First-principles data

formula; space group; case; method; remark; formation energy [eV per atom]; experiment
CIn2NSc6; Fm-3m, cubic; -; DFT-r2SCAN; -; -1.1; -
MgMnMo2N4; P-3m1, trigonal; -; DFT-r2SCAN; -; -0.8; -
Hf2WTi2C5; R3m; -; r2SCAN+rVV10; -; -0.9; -
BiMg2N4Sb; I-4m2, tetragonal; -; MACE-MPA-0 (machine-learned potential); -; 0.0; -
Bi2GeS2Te2; R3m, rhombohedral; two-dimensional crystal, 1 layer; rev-vdW-DF2; -; -0.3; -
Mo2Se3Te5W2; Cm, monoclinic; -; PBE+D3(BJ); -; -0.3; -
Cd4TeSe3; P-43m; -; vdW-DF-cx; -; -0.4; -
HfN8Ti6Zr; Amm2, orthorhombic; -; DFT-r2SCAN; -; -1.9; -
GeO6Si2; C222, orthorhombic; -; MACE-MPA-0+D3(BJ) (machine-learned potential); -; -2.6; -
double perovskite caesium silver indium bromide; -; -; DFT-PBE; -; -1.3; -
AsK4PZn; R3m, rhombohedral; -; PET-OMat-S (machine-learned potential); -; -0.4; -
monoclinic diarsenic tritelluride; -; -; DFT-PBEsol; doubtful: it includes the strain energy of another functional's geometry; 0.0; formation enthalpy -9 kcal/mol (298 K)
C7Si6Sn; R3m, rhombohedral; -; DFT-r2SCAN; doubtful: it includes the strain energy of another functional's geometry; -0.1; -
Janus SnSSe; P3m1; sheet, 1 layer; revTPSS; doubtful: it includes the strain energy of another functional's geometry; -0.4; -
Br5Cl3NbTa; P1, triclinic; -; optB86b-vdW; doubtful: it includes the strain energy of another functional's geometry; -1.3; -
Cd2AsCl; P3m1; -; DFT-PBE; -; -0.4; -
CsF6SnTl; P3m1, trigonal; -; DFT-PBE; -; -2.5; -
Ca2NbO6Ti; P4/mmm, tetragonal; -; MACE-MPA-0 (machine-learned potential); -; -3.0; -
SSb2Te2; R3m, rhombohedral; -; r2SCAN+D3(BJ); doubtful: it includes the strain energy of another functional's geometry; -0.2; -
CHf2N; R-3m, rhombohedral; -; DFT (LDA); -; -1.7; -
GaIn5Se4Te2; Cm, monoclinic; two-dimensional crystal, 1 layer; PBE+D3(BJ); -; -0.3; -
As4NbV; Cm, monoclinic; -; PET-OMat-S (machine-learned potential); -; -0.4; -
InGaO3; Cm; -; RPBE; doubtful: it includes the strain energy of another functional's geometry; -1.4; -
BaMgSi; P4/nmm, tetragonal; -; DFT-PBEsol; -; -0.4; -